DFT results

crystal	space group	case	theory	remark	result
m-ZrO2	-	F_{i}–Nb_{Zr} complex, charge +1, spin 1/2, about C1 symmetry, nucleus: Zr with 7 O at 2.07 to 2.26 Å, 2.2 Å from the atom with the most spin	HSE06	a lower, rearranged state exists	quadrupole coupling eQVzz/h of ⁹¹Zr -34.8 MHz; field-gradient asymmetry η 0.33; net spin on the atom (in its Voronoi cell) -0.016 electrons; net s spin on the atom (in its PAW sphere) -0.003 electrons; net p spin on the atom (in its PAW sphere) -0.001 electrons; net d spin on the atom (in its PAW sphere) -0.012 electrons
bond-breaking step Mo(CH2CHCHCH2)3* → Mo(CH2CHCHCH2)2(CH2CHCCH2)* + H* on oxygen-precovered molybdenum (110), 11.4 O nm⁻²	-	in-plane cell area 1.75 nm²	rev-vdW-DF2	this method missed its lab check on clean surfaces' barriers; the layer has a lower arrangement that the search missed; the barrier may be far too high, as the path may not begin at the reactant's lowest pose; the layer rearranges into a higher form than its reference, and a lower one may exist	activation barrier from the adsorbed reactant 1.38 eV
amorphous In-Ga-Zn-O (In:Ga:Zn = 1:4:1)	-	Ga atom (bonded to 4 O; 2.57 Å from the defect) at interstitial H (charge +1; as a hydroxyl; nearest metals Ga at 2.4 Å, Ga at 2.6 Å, In at 2.6 Å, Zn at 2.8 Å and In at 3.3 Å)	r²SCAN	not checked against measurements; a learned potential made the glass; includes a lasting rearrangement of the glass; without the cell's charged background, about 0.2 eV higher per unit of positive charge; with the core hole its sign may differ	initial-state Ga 1s binding-energy shift (relative to its element's mean in the defect-free film) -0.54 eV; initial-state Ga 1s binding-energy shift (relative to the same atom without the defect) -0.01 eV
GaN(10-10), with one NH2 on each top Ga and one H on each top N	-	band of the scissor of NH2 bonded to Ga (2 modes per cell) at the reacting site before the step N-H* + SiMe3(NMe2) → N-SiMe3* + HNMe2, 1.0 nm² cell	r²SCAN+rVV10	-	harmonic wavenumber (intensity-weighted mean) 1564 cm-1; harmonic wavenumber with D in place of H 1149 cm-1
HfZrO4	Pc	S on O's site, on the O site with 2 Hf + 1 Zr neighbours at a mean 2.11 Å, net spin 1 μB at charge +3 and 0 μB at charge +2, in a metastable form at charge +3	r²SCAN	one charge is never the lowest (negative U); one charge would lose its carrier to a band; the host itself traps this carrier about as well; this method missed its lab check	transition level above valence band (+3/+2) -0.13 eV; transition level below conduction band (+3/+2) 4.59 eV
pristine GaAs (110) facet	-	N atom (bonded to 2 C and Zr, and to Ga of the surface) of intact adsorbed ZrCp(NMe2)3, coverage 0.74 × 10¹⁴ cm⁻²	r²SCAN ΔSCF on r²SCAN+rVV10 geometries	not checked against measurements	core-level N 1s binding-energy shift (relative to N bonded to 2 C and Zr in gaseous ZrCp(NMe2)3, a mean over 3 such atoms) 0.44 eV; initial-state part of the N 1s shift (relative to N bonded to 2 C and Zr in gaseous ZrCp(NMe2)3, a mean over 3 such atoms) 2.02 eV; final-state (screening) part of the N 1s shift (relative to N bonded to 2 C and Zr in gaseous ZrCp(NMe2)3, a mean over 3 such atoms) -1.58 eV
the reaction Si3H8* → SiH3SiHSiH3* + H* on Ru/Si-terminated CsCl-type RuSi(110) precovered with 3.1 PF3 per nm²	-	0.97 nm² cell	optB88-vdW//rev-vdW-DF2	the same calculation in rev-vdW-DF2 missed its lab check on clean surfaces' barriers	energy of the transition state relative to the gas-phase reactant -1.37 eV; energy of the transition state less that on the clean surface, both relative to the gas 1.51 eV
hydroxylated w-ZnO(0001) with a bridging OH coverage of 5.6 nm⁻²	-	Ta atom (in C8H24N4Ta; bonded to 4 N, and to 2 O of the surface) of the adsorbed product of the step O-H* + Ta(NMe2)5 → O-Ta(NMe2)4* + HNMe2, coverage 0.92 × 10¹⁴ cm⁻²	HSE06 ΔSCF on r²SCAN+rVV10 geometries	its lab check passed, but had no case like this; the slab has an unscreened polarization field; the slab's own field lowers the top's lines by roughly 0.2 eV against the substrate's; its calibration, in a metal, may not carry over; the product may have lower forms; less sure for a transition metal in a compound	core-level Ta 4f7/2 binding energy (from the vacuum level of the adsorbate-free surface, calibrated to one measured line) 27.48 eV
RuAl(110) with 1.0 Br per nm² on its terrace	-	etch step *RuBr + *Br → RuBr2(g) (the Ru is an adatom, and takes Br from the terrace), 1.00 nm² cell	r²SCAN+rVV10	not checked against measurements; r2SCAN+rVV10's magnetism here may be an artefact; the open-shell product is less sure	reaction energy (to the separated products) 5.04 eV
O vacancy with added NH near the interface of Al2O3 on GaN(0001)	-	a-Al2O3/GaN(0001) Ga-face, interface 1, 0.8 Å into the a-Al2O3	HSE06	one site in one model; one charge is only metastable; the glass itself may hold the carrier; this method missed its lab check	transition level above valence band of GaN (+1/0) -0.27 eV
rutile TiO2	-	Ru_{Ti} center, charge +1, spin 3/2, about D2h symmetry, nucleus: O with 3 Ti at 1.95 to 1.96 Å, 4.09 Å from the atom with the most spin, mean of 8 alike	PBEsol on HSE06 geometries	-	isotropic ¹⁷O hyperfine coupling a -0.13 MHz; axial ¹⁷O hyperfine coupling b (A∥ = a + 2b) -0.28 MHz; quadrupole coupling eQVzz/h of ¹⁷O 0.97 MHz; net spin on the atom (in its Voronoi cell) 0.004 electrons
alpha-Al2O3	R-3c	Li_{Al} center, charge -1, spin 1/2, about C1 symmetry, nucleus: Al with 6 O at 1.86 to 2.01 Å, 2.01 Å from the atom with the most spin	HSE06	the isotropic part lacks core polarization	isotropic ²⁷Al hyperfine coupling a -11.1 MHz; axial ²⁷Al hyperfine coupling b (A∥ = a + 2b) 0.92 MHz